Calculated properties

With r2SCAN molecular dynamics, we obtain for the recoil ejection of F from the surface of Si0.5Ge0.5(100)-(2×1), with one H on each dimer atom, then modified (H replaced by F: 4.9 per nm²) (kick along the outward normal to the F atom, which has 1 F-Si bond to the surface and is outermost, 1.22 nm² cell at 0 K) (remark: not checked against measurements; may be off, as the trajectory didn't conserve energy well; from the kinematics of one elastic head-on hit from behind, so not a sputtering threshold) a He ion energy at which the maximum energy transfer equals the threshold recoil energy of 8.88 eV, a Ne ion energy at which the maximum energy transfer equals the threshold recoil energy of 5.11 eV, an Ar ion energy at which the maximum energy transfer equals the threshold recoil energy of 5.84 eV, a Kr ion energy at which the maximum energy transfer equals the threshold recoil energy of 8.47 eV, a Xe ion energy at which the maximum energy transfer equals the threshold recoil energy of 11.6 eV and a threshold incident electron energy Eth for knock-on ejection of 42.4 keV. Calculations on an O atom (neighbours Ga at 1.82 Å (which has 4 O), Ga at 1.94 Å (5 O), Zn at 2.26 Å (6 O)) in amorphous Ga-Zn-O with Ga:Zn = 5:1 (quenched sample no. 5, free of defects, convolved with a 1 eV broadening function, energies calibrated on the observed peak of ZnO) with r2SCAN with a full core hole (remark: not checked against measurements; a learned potential made the glass) yield an O K-edge absorption cross section at the 1st of 3 peaks of 1.22 Mb, a cross section at the 2nd of 3 maxima in the O K-edge NEXAFS of 0.76 Mb and an O K-edge XANES intensity at the top of peak 3 of 3 (as a cross section) of 0.76 Mb. Calculations on Cl loss from adsorbed SiH3Cl to give SiH3* and Cl* on the Co/Si termination of CoSi(100) after preadsorption of 4.3 PF3/nm² (slab area 1.17 × 10⁻¹⁴ cm² per cell) with harmonic transition-state theory on rev-vdW-DF2 (remark: this method missed its lab check on clean surfaces' barriers) yield a log10 of the reverse rate coefficient in s⁻¹ per surface site at 300 °C, for unit coverages of the reacting species of 4.3 and a decadic logarithm of the reactive sticking coefficient at 300 °C in the absence of blocking by the layer of -1.6. Calculations on the product adduct in the gas-phase ligand-exchange reaction of RuHF4 with SiH4 to give RuH2F3 and SiH3F (total spin 3/2) with ωB97M-V//ωB97X-D3(BJ) (ωB97X-V for some structures) (remark: not checked against measurements) yield a relative enthalpy ΔH at 298 K (isolated reactants taken as zero) of -37.7 kJ/mol. With rev-vdW-DF2, we obtain for an ordered monolayer of the aminosilane C10H17NSi (O-H* + R-SiMe2(NMe2) → O-SiMe2R* + HNMe2, R = phenyl) on hydroxylated monoclinic HfO2(001), with 7.6 bridging OH per nm² (2.53 molecules per nm², 2 per cell) (remark: this kind of calculation missed its lab check) a SAM thickness (uncoated surface's top atom to molecules' top atom, H atoms excluded) of 5.0 Å. Calculations on the reaction H* + H* → H2(g) (recombinative desorption) at a threefold atom at the trench's edge and the dimer atom that it bears (In-H and As-H) on otherwise clean InAs(001)-β2(2×4) surface (slab model with a 2.96 nm² lateral cell) with HSE06-D3(BJ)//r2SCAN+rVV10 (remark: r2SCAN+rVV10 missed its lab check on barriers) yield an Ea of 1.57 eV and a reverse activation barrier measured from the adsorbed final state of 1.54 eV. With r2SCAN+rVV10, we obtain for a C atom (bonded to 3 H and O) of intact adsorbed SiMe3(OMe) on p(2×2) asymmetric-dimer reconstruction of clean Ge(100) (θ = 0.78 nm⁻²) a d_C-H of 1.09 Å, a d_C-O of 1.45 Å and a height along the surface normal, measured from the adsorbate-free slab's topmost heavy atom of 1.1 Å. Calculations on an O atom (neighbours Ga at 1.88 Å (which has 5 O), Ga at 1.91 Å (4 O), Ga at 2.00 Å (4 O); 2.5 Å from the defect) at interstitial H (charge -1; as H on metal; nearest metals Ga at 1.6 Å, Ga at 2.3 Å, Ga at 2.4 Å, Ga at 2.8 Å and Ga at 3.0 Å) in amorphous In-Ga-O with In:Ga = 1:5 with LAK on r2SCAN geometries (remark: such values missed their lab check; a learned potential made the glass; usually not the lowest form at this charge) yield a C_Q (e²qQ/h) of ¹⁷O of 4.47 MHz and an EFG asymmetry parameter η of 0.88. With r2SCAN+rVV10, we obtain for a single Pt adatom on the Ag(110) surface (remark: the adatom is metastable, as it's lower once it enters or rearranges the surface) an energy change when the adatom swaps with a surface atom of -0.417 eV. Calculations on an O atom (bonded to C; O-C 1.13 Å) of intact adsorbed Mo(CO)6 on pristine (010) facet of β-phase Ga2O3 (θ = 0.73 nm⁻²) with PBEsol ΔSCF on r2SCAN+rVV10 geometries (remark: its lab check passed, but had no case like this; the surface is metastable, as it has a lower form; less sure, as electrons probably drifted into a level that the hole pulls down) yield an O 1s BE (vs. E_vac of the adsorbate-free surface, one-point calibration to experiment) of 540.27 eV and a XPS chemical shift of O 1s from the substrate component of 3.85 eV. With ωB97M-V/SMD//B3LYP-D4, we obtain for the second activated complex formed as HF splits the germanium–silicon bond of Ge(SiH3)(OH)2-SiH3 (a cluster mimicking SiGe) in aqueous solution (6 further explicit waters, etchant at 1 mol/L, associative path; at this point: Ge-Si breaks) a Wiberg bond order (WBO) of the germanium–silicon bond to the leaving group of 0.08, an IAO net charge q(Ge) of the central atom of 1.35 e and an IAO-derived partial atomic charge on the Si being displaced of -0.26 e. Calculations on atomic H adsorbed on Ni/Si-terminated NiSi(111) precovered with 1.3 (EtCp) per nm² (slab area 1.54 × 10⁻¹⁴ cm² per cell) with r2SCAN+rVV10//rev-vdW-DF2 (remark: the same calculation in rev-vdW-DF2 missed its lab check on clean surfaces; the clean surface's cell may differ in width) yield a change in adsorbate binding energy from the clean surface (positive = weakened, negative = strengthened) of -0.01 eV. Calculations on an O atom (bonded to 2 Ga and 2 Zn; 2.36 Å from the defect) at an O vacancy (charge +2; the missing O was bonded to 1 Ga and 2 Zn; nearest metals Zn at 1.9 Å, Ga at 2.4 Å, Zn at 2.4 Å, Ga at 2.7 Å and Zn at 2.8 Å) in amorphous Ga-Zn-O with Ga:Zn = 1:1 with DFT (r2SCAN) (remark: not checked against measurements; a learned potential made the glass; without the cell's charged background, about 0.2 eV higher per unit of positive charge; with the core hole its sign may differ) yield an O 1s binding energy shift in the initial-state approximation, relative to the O mean in the pristine film of 0.52 eV and a defect-induced initial-state shift in the O 1s binding energy of the same atom of 0.45 eV. Calculations on the reaction O-H* + ZrCl4 → O-ZrCl3* + HCl (first ligand exchange) on OH-covered a-InGaZnO4 with 6.9 OH sites per nm² (simulation box cross-sectional area: 1.16 nm2) with r2SCAN+rVV10 (remark: one patch of a glass that a learned potential made; other bonds change too) yield a computed E_LUMO − E_HOMO of the thin slab in the TS configuration (surface states counted) of 2.21 eV and a computed band gap of the thin slab after the reaction step (surface states included, any gas-phase product removed) of 2.21 eV. Calculations on the (Al_Si + Be_Si) complex in 4H-SiC (4H polytype, charge -1, spin 1, on the hexagonal site of Si and the hexagonal site of Si, about C1 symmetry) with r2SCAN on HSE06 geometries (remark: the ground state is unsure) yield a total spin-up minus spin-down population of the Al atoms of 0.03 electrons, a total spin-up minus spin-down population of the Be atoms of 0.10 electrons, a total spin-up minus spin-down population of the C atoms of 1.82 electrons and a total spin-up minus spin-down population of the Si atoms of 0.06 electrons. With DFT (r2SCAN), we obtain for an O atom (bonded to 1 In and 3 Zn; 4.00 Å from the defect) at an O vacancy with one H 4.2 Å away (charge -1; as H on metal; the missing O was bonded to 2 In and 2 Zn; the metals nearest to the vacant site are In at 1.6 Å, Zn at 2.0 Å, Zn at 2.5 Å, In at 3.1 Å and Zn at 3.3 Å) in amorphous In-Zn oxide (In:Zn = 1:2) (remark: not checked against measurements; a learned potential made the glass; it may ionize in a larger cell; metals trap two of the electrons, and in HSE06 such forms are almost never as stable as charge +1; without the cell's charged background, about 0.2 eV higher per unit of positive charge; with the core hole its sign may differ) an O 1s binding energy shift in the initial-state approximation, relative to the O mean in the pristine film of 0.01 eV and a defect-induced initial-state shift in the O 1s binding energy of the same atom of 0.14 eV. Calculations on an Al_Y center in cubic Y2O3 (Y site type: 6 × O at mean 2.28 Å, spin polarization 1 μB at q = +1 and 0 μB at q = 0) with HISS (remark: such values missed their lab check) yield a vertical transition energy for radiative electron capture, initial charge state +1 of 3.59 eV and an E_abs for electron photoemission to the conduction band from q = 0 (vertical) of 6.34 eV. With DFT (r2SCAN), we obtain for a vacant Ge site near the boundary between HfO2 and a Ge(001) substrate (0.5 Å into the Ge from interface 1, the upper (001) face of Ge against HfO2, at a site bonded to 2 Ge + 2 O) (remark: one site in one model; shallow levels aren't counted; includes a wider rearrangement of the stack) an energetically favored charge state with EF at the VBM of germanium of 0.00 e and a defect charge state with the Fermi level at the Ge conduction band edge of -1 e. Calculations on Cl diffusion along the coincidence interface of Cu(111) with bcc Ta(110) (14:10 lattice match, 10.2° rotation, strains of 3.1% and -2.7% in Ta) with DFT (r2SCAN) (remark: this method missed its lab check; an idealized interface) yield a diffusion barrier of the Cl_CuV_Cu pair along [-101] of 2.20 eV, a diffusion barrier of the Cl_CuV_Cu pair along [1-21] of 2.20 eV, a barrier to chlorine migration by an interstitial or interstitialcy mechanism along [-101] of 1.77 eV and a barrier to chlorine migration by an interstitial or interstitialcy mechanism along [1-21] of 1.77 eV. With HISS, we obtain for the F_O defect in a-In-Ga-Zn-O with a cation ratio of In:Ga:Zn = 4:2:3 (averaged over sites) (remark: a learned potential made the glass; not checked against measurements; some of the neutral vacancies are shallow in r2SCAN, and may ionise in a larger cell) a Fermi level, counted upwards from the conduction band minimum, at which the ion takes two electrons and parts into a neutral O vacancy and a distant ion (charge +1) of 0.42 eV. With HSE06-D3(BJ)//r2SCAN+rVV10, we obtain for the reaction Hf(NH3)* + NH3(g) → Hf(NH3)2* at a top Hf atom (originally bonded to 6 F) on HfOF2 in amorphous form (periodic surface cell, 1.39 nm² in area) (remark: not checked against measurements; a state may be metastable; one site of one small amorphous model) a reaction energy for uptake of the ligand of -1.35 eV. With DD-r2SCAN, we obtain for a Tc_Sn center in rutile SnO2 (P42/mnm, tetragonal) (spin magnetic moments of 2 and 3 μB in charge states +1 and 0, respectively) (remark: from an extrapolated curve; such barriers missed their lab check, and real ones can be far lower) a classical barrier for hole capture at charge state 0 (configuration-coordinate diagram) of 0.30 eV. With r2SCAN with HSE06 band edges, we obtain for a Ni_Ti center in Pb2ZrTiO6 (R3m, rhombohedral) (best-case growth conditions for incorporation, μ_Ni = -1.31 eV and μ_Ti = -8.05 eV with the elemental standard states as zero) (remark: not checked against measurements) an energy of formation for net charge -4 with the electron chemical potential at the VBM of 11.01 eV and a defect formation energy at mid-gap of -0.10 eV. Calculations on the etch step (*Si)2(*SiF)SnF + F2(g) → (*Si)2SnF2 + *SiF2 (F2 breaking the Sn-Si dimer bond; Sn in place of the reacting Si atom) on silicon (100) surface in the 2×1 reconstruction with one fluorine atom at each end of every dimer (simulation box with 1.18 nm² in-plane area) with r2SCAN+rVV10 (remark: its k-points omit Γ, so the gap may be too wide) yield a highest occupied level of the slab relative to the vacuum level before reaction of -6.86 eV, an energy of the lowest unoccupied state of the initial slab, referenced to vacuum of -5.47 eV, a highest occupied orbital energy ε_HOMO of the slab relative to E_vac (post-step, any volatile product removed) of -6.92 eV and a bottom of the slab's unoccupied states relative to vacuum at the end of the step, with any evolved gas removed of -5.52 eV.